HSE06 predicts that a complex of Sn at a substitutional site and a monovacancy (Sn_C–V_C) in diamond (C) (charge -1, spin 1/2, about C2h symmetry, nucleus: C with 3 C at 1.51 Å and 1 Sn at 2.08 Å, 2.84 Å from the atom with the most spin, mean of 2 alike) has a ¹³C isotropic hyperfine parameter a_iso of -10.1 MHz, a dipolar part of the ¹³C hyperfine interaction, (A∥ − A_iso)/2 of -1.01 MHz, a ∫(ρ↑ − ρ↓) dV over the atom's Voronoi cell of -0.010 electrons, a s-orbital spin population in the atom's PAW sphere of -0.001 electrons and an atomic p spin population ρp (PAW sphere) of -0.006 electrons.
PBEsol on HSE06 geometries gives Si-site Cu (Cu_Si) in 3C-SiC (3C polytype, charge -1, spin 1, about C3v symmetry, nucleus: C with 4 Si at 1.88 to 1.90 Å, 4.77 Å from the atom with the most spin, mean of 6 alike) a ¹³C isotropic hyperfine parameter a_iso of 6.58 MHz, a dipolar part of the ¹³C hyperfine interaction, (A∥ − A_iso)/2 of 1.85 MHz and a ∫(ρ↑ − ρ↓) dV over the atom's Voronoi cell of 0.034 electrons.